hexagonal wurtzite Al0.67Sc0.33N(0001) slab between the Ti-terminated (111) surfaces of two TiN electrodes shorted together, 8 cation planes thick, ordered alloy with zigzag chains of the rarer cation, rock-salt TiN strained to fit the film, abrupt single-domain model, with Ru in place of the metal of the electrode's first plane at its top interface, polarized away from the top interface, planes counted from the interface that the polarization points away from / r2SCAN+rVV10 (remark: not checked against measurements; the electrode is strained by up to 5.6%; an electrode reconstructed) / out-of-plane polar cation–anion displacement in cation layer 7 0.50 angstrom / out-of-plane polar cation–anion displacement in cation layer 8 0.53 angstrom
wurtzite Al0.67Sc0.33N(0001) film sandwiched between two Mo(110) electrodes under short-circuit boundary conditions, 8 cation planes thick, ordered alloy with zigzag chains of the rarer cation, bcc Mo strained to fit the film, single domain, with 1/3 O added for each outermost cation at its top interface, polarized toward the top interface, planes counted from the interface that the polarization points away from / r2SCAN+rVV10 (remark: not checked against measurements; an interface reacted) / out-of-plane polar cation–anion displacement in cation layer 7 0.51 angstrom / out-of-plane polar cation–anion displacement in cation layer 8 0.34 angstrom
polar o-phase (Pca21) Hf0.5Zr0.5O2 (111) layer between two grounded Pt (111) contacts, cation-ordered monodomain film of 8 cation layers, fcc Pt electrodes strained to the film lattice, sharp interfaces, P relative to cubic fluorite, layer index increasing along P / r2SCAN+rVV10 (remark: not checked against measurements; an electrode reconstructed) / out-of-plane polar cation–anion displacement in cation layer 7 0.17 angstrom / out-of-plane polar cation–anion displacement in cation layer 8 0.23 angstrom
wurtzite AlN(0001) film sandwiched between two Al(111) electrodes under short-circuit boundary conditions, 8 cation planes thick, fcc Al strained to fit the film, abrupt single-domain model, polarized from bottom to top, with one N vacancy in the layer of cation plane 6 from the bottom, one per 58 Å², neutral cell, planes counted from the interface that the polarization points away from / r2SCAN+rVV10 (remark: not checked against measurements; an electrode reconstructed) / out-of-plane polar cation–anion displacement in cation layer 7 0.64 angstrom / out-of-plane polar cation–anion displacement in cation layer 8 0.67 angstrom
wurtzite Al0.67Sc0.33N(0001) film sandwiched between two W(110) electrodes under short-circuit boundary conditions, 8 cation planes thick, ordered alloy with zigzag chains of the rarer cation, bcc W strained to fit the film, abrupt single-domain model, with 2/3 N added for each outermost cation at its top interface, polarized toward the top interface, planes counted from the interface that the polarization points away from / r2SCAN+rVV10 (remark: not checked against measurements) / out-of-plane polar cation–anion displacement in cation layer 7 0.54 angstrom / out-of-plane polar cation–anion displacement in cation layer 8 0.58 angstrom